adsorbate-free Ru(0001), Cl atom (in Cl4Ta; bonded to Ta) of the adsorbed product of the step TaCl5 → TaCl4* + Cl*, adsorbed at a surface density of 0.99 × 10¹⁴ per cm² / PBEsol ΔSCF on r2SCAN+rVV10 geometries (remark: not checked against measurements; the product may have lower forms) / ΔE_B(Cl 2p3/2) + Φ(adsorbate-free surface), relative to the average over 5 Cl bonded to Ta in gaseous TaCl₅ -2.30 eV
monoclinic hafnium oxide (space group P2₁/c), substitutional Sn on the Hf site complexed with substitutional Sn on the Hf site, charge -1, spin 1/2, about C1 symmetry, nucleus: Hf with 7 O at 2.06 to 2.24 Å, 4.0 Å from the atom with the most spin / HSE06 (remark: this charge is never the stable one) / atomic spin population (Voronoi partitioning) 0.008 electrons / d-orbital spin population in the atom's PAW sphere 0.006 electrons
β-phase Si₃N₄ (0001) surface with areal densities of 6.0 NH₂/nm² and 6.0 NH/nm², band of the twist of NH2 bonded to Hf and Si (mixed with the rock of NH2 bonded to Si; the higher in wavenumber of 2 such; one mode per cell) at the reacting site after the step N-H* + N-Hf(NH2)3* → (N)2Hf(NH2)2* + NH3 (earlier: HfCl4 binds at N-H and loses Cl as HCl, then NH3 replaces the grafted group's Cl with NH2, releasing HCl (three times)), cell covering 1.5 square nanometres / PBEsol (remark: such values missed their lab check in r2SCAN+rVV10; the product may have lower forms) / harm. freq. 957 cm⁻¹
perovskite cell of 8 SrTiO₃ units with co-substitution of 4 Sr by Bi and 4 Ti by Sc, one quasi-random structure, cell and atomic positions fully optimized / LDA (remark: not checked against measurements) / energy with respect to 0.5 SrTiO₃ + 0.5 BiScO₃ in their perovskite phases 98.5 meV per formula unit
Ga on Si's site near the interface of Si3N4 on the polar faces of GaN, 1.7 Å into the amorphous Si3N4 from interface 1, the Ga face, (0001), of GaN against Si3N4, at a site bonded to 4 N / HSE06 (remark: one site in one model; one charge is only metastable; the glass itself may hold the carrier; involves a charge at which the stack's own anions bond to each other; this method missed its lab check; includes rebonding) / configuration-coordinate difference ΔQ between the +1 and 0 charge states 6.6 amu^½ Å
the reaction SiH3Cl* → SiH2Cl* + H* on Si-terminated tetragonal WSi2(112) precovered with 12.9 O per nm², 1.24 nm² cell / harmonic transition-state theory on r2SCAN+rVV10//rev-vdW-DF2 (remark: the same calculation in rev-vdW-DF2 missed its lab check on clean surfaces' barriers; the surface itself rearranges; it may split as it lands; may include a further rebuilding of the surface) / log10 k_f(200 °C) in s⁻¹ 0.1 / log10 k_f(300 °C) in s⁻¹ 2.2 / log10 k_f(400 °C) in s⁻¹ 3.7
hexagonal lanthanum oxide (space group P3̄m1), substitutional Zn on the La site, charge 0, spin 1/2, about Cs symmetry, nucleus: Zn with 4 O at 2.00 to 2.11 Å, part of the defect, 3.33 Å from the atom with the most spin / DD-PBE0 on HSE06 geometries (remark: a lower, rearranged state exists; the isotropic part lacks core polarization) / isotropic part of the zinc-67 hyperfine coupling -2.19 MHz / axial hyperfine parameter b(⁶⁷Zn) (where A∥ = a + 2b) 0.08 MHz
monoclinic zirconia (space group P2₁/c), substitutional Cl on the O site complexed with substitutional Ga on the Zr site, charge +1, spin 1/2, on the O site with 3 Zr at a mean 2.09 Å, about C1 symmetry, nucleus: O with 3 Zr at 2.10 to 2.18 Å and 1 O at 2.26 Å, 2.26 Å from the atom with the most spin / r2SCAN on HSE06 geometries (remark: this charge is never the stable one) / C_Q(¹⁷O) -4.69 MHz / atomic spin population (Voronoi partitioning) 0.317 electrons
clean (101) face of TiO₂ in the anatase structure, O atom (in C9H21O3Ti; bonded to C and Ti, and to Ti of the surface; one of 2 alike) of the adsorbed product of the step Ti(OiPr)4 → Ti(OiPr)3* + OiPr*, adsorbed at a surface density of 0.86 × 10¹⁴ per cm² / r2SCAN ΔSCF on r2SCAN+rVV10 geometries (remark: not checked against measurements; the product may have lower forms) / ΔE_B(O 1s) relative to O bonded to C and Ti in the free TTIP molecule 0.69 eV / initial-state part of the O 1s shift (relative to O bonded to C and Ti in gaseous Ti(OiPr)4) 1.97 eV / final-state (screening) part of the O 1s shift (relative to O bonded to C and Ti in gaseous Ti(OiPr)4) -1.28 eV
S-covered Ir(100) at a coverage of 6.8 S atoms/nm², starting from the clean surface, simulation cell with a 1.18 nm² cross-section parallel to the surface / r2SCAN+rVV10 (remark: from a provisional projection) / mean S-Ir ICOHP for added S bonded to 4 Ir -2.70 eV / mean ICOBI per S–Ir bond, added S with 4 Ir neighbors 0.41
cubic Y2O3 (space group Ia-3), Ca on Y's site next to Si on Y's site, charge 0, C1 symmetry, local vibrational mode: the 2nd highest of 4, mainly a stretch of O-Si / PBEsol at r2SCAN's lattice (remark: its lab check passed, but had no case like this) / harm. freq. 740 cm⁻¹
V_O near the a-La₂O₃/a-SiO₂ interface, 4.0 Å deep in the a-La₂O₃ layer measured from interface 2, bonded to 4 La / HSE06 (remark: one site in one model; a metastable level; the glass itself may hold the carrier; not converged with the cell's size; this method missed its lab check) / Fermi level above the amorphous La₂O₃ VBM at which charge states +1 and 0 have equal formation energy 3.86 eV / trap depth below the conduction band of amorphous La₂O₃, +1/0 transition 0.87 eV / Fermi level above the amorphous SiO₂ VBM at which charge states +1 and 0 have equal formation energy 5.95 eV / trap depth below the conduction band of amorphous SiO₂, +1/0 transition 1.52 eV
bare a-InGaZnO₄ modified by 2:1 F-for-O replacement (0.9/nm²), recoil ejection of InF from the surface, kick along the outward normal to the group InF as a whole with ligands that it shared with its neighbours, which has 3 In-O and 1 F-Ga bonds to the surface and whose In lies 1.10 Å below the highest atom, 1.16 nm² cell at 0 K / HSE06 on r2SCAN geometries (remark: not checked against measurements; a learned potential made the glass) / energy required to fully detach neutral InF without re-optimisation of either fragment 6.96 eV
monolayer MgCl₂ on monolayer HfS₂ in antiparallel AbC BaC stacking, atomic planes listed from the bottom, A/B/C for anions, layers strained to share one in-plane unit cell / HSE06 on r2SCAN+rVV10 geometries (remark: not checked against measurements) / calculated band gap 2.07 eV
Al(N(CH₃)₂)3 + Br → Al(CH₃NCH₂)(N(CH₃)₂)2 + HBr in the gas phase / ωB97M-V//ωB97X-D3(BJ) / Δ_rH(298 K) 18.7 kJ/mol / Gibbs free energy of reaction at 100 °C and 1 bar 1.3 kJ/mol / Gibbs free energy of reaction at 200 °C and 1 bar -3.7 kJ/mol / Gibbs free energy of reaction at 300 °C and 1 bar -8.9 kJ/mol / Gibbs free energy of reaction at 400 °C and 1 bar -14.2 kJ/mol
InGaZnO₄ (space group R3m) doped with 1.4×10²¹ cm⁻³ Se on 11.1% of the Ga sites, crystal with separate Ga and Zn layers, neutral dopants in a periodic supercell, undoped r2SCAN lattice parameters, C_s site symmetry, without SOC / r2SCAN (remark: not checked against measurements; another form is close in energy, and other methods may prefer it) / calculated average energy above E_v of the dopant-induced gap band in the majority-spin channel 0.87 eV / calculated energy of the in-gap impurity band bottom in the majority-spin channel with respect to the valence band edge 0.82 eV / calculated energy above E_v of the top of the majority-spin impurity band in the band gap 0.90 eV / in-gap impurity band filling (majority spin) 100 % / fraction of the majority-spin in-gap impurity band localized on Se 43 % / contribution of the atoms neighboring Se to the majority-spin in-gap impurity band 37 %
BiSbTe₃ (space group P2/m), W interstitial, ordered phase of the alloy / DD-RSH-CAM / d_NN(W–Te) at q = +3 2.79 Å / d_NN(W–Sb) at q = +2 2.76 Å / d_NN(W–Te) at q = 0 2.45 Å
perovskite cell of 8 CaTiO₃ units with co-substitution of 4 Ca by Ba and 4 Ti by Zr, stress-free P1 structure, one SQS configuration, axes of the pseudocubic cell with a ≤ b ≤ c / r2SCAN+rVV10 (remark: not checked against measurements; the perovskite cell's tilts and polarity may come from its cation order) / maximum lattice angle deviation from 90° 0.1 °
clean α-Al₂O₃(0001) surface, F atom (in F4W; bonded to W; one of 2 alike) of the adsorbed product of the step WF5* → WF4* + F* (earlier: WF6 dissociates at its bond to F), adsorbed at a surface density of 0.73 × 10¹⁴ per cm² / r2SCAN+rVV10 (remark: the product may have lower forms) / r(F-W) 1.85 Å / height z (z = 0 at the top heavy atom of the adsorbate-free surface) 1.9 Å
the reaction AlClF2* → AlClF* + F* on Al-terminated NiAl(100) / rev-vdW-DF2 (remark: this method puts whole depositions too far uphill) / ΔE_rxn (species adsorbed separately) 0.10 eV
(101) face of alpha-cristobalite SiO₂ carrying 4.9 hydroxyls per square nanometre as single silanols, Al atom (bonded to 3 O, and to O of the surface) of intact adsorbed Al(OEt)3, adsorbed at a surface density of 0.61 × 10¹⁴ per cm² / r2SCAN ΔSCF on r2SCAN+rVV10 geometries (remark: its lab check passed, but had no case like this; its calibration, in a metal, may not carry over) / Al 2p3/2 binding energy (referenced to the vacuum level of the adsorbate-free surface, calibrated to one measured line) 79.62 eV
•Ge≡Ge3 defect near the HfO₂/Ge(001) interface, 0.7 Å into the Ge from interface 2, the lower (001) face of Ge against HfO2, total charge 0, reaction: Ge-H + HF → Ge-F + H2 / RPBE (remark: one path at one site in one model; an end point may not be fully relaxed; more than one step, with one saddle converged; HSE06 and r2SCAN have different tops; not checked against measurements) / saddle-point energy measured from the neutral passivated site and a gas-phase HF molecule at infinite separation 1.26 eV
the aqueous oxidation of the Ge-Ge bond of GeH2(GeH3)-GeH3 (a cluster model of germanium) by H2O2, 2 further explicit waters, etchant at 1 mol/L, one-step oxidation / ωB97M-V/SMD//B3LYP-D4 (remark: this method missed its lab check) / E_el(reactant complex) − E_el(separated reactants) -24.7 kJ/mol / electronic energy of the transition state relative to the separated reactants (2 Ge-O bonds form, Ge-Ge breaks and O-O breaks) 124.8 kJ/mol / electronic energy of the post-reaction complex with respect to the separated reactants -381.8 kJ/mol
silicon cluster SiH₂(SiH₃)-H: Si-H cleavage by aqueous F⁻ with NH₄⁺, associative mechanism, 3 additional explicit waters, preformed etchant complex at 1 mol/L / ωB97M-V/C-PCM//B3LYP-D4 (remark: this method missed its lab check; the change with temperature is unreliable) / log10 of the reaction rate per bond in 1/s from the Eyring equation at 80 °C with the preassociated etchant complex at 1 M -1.7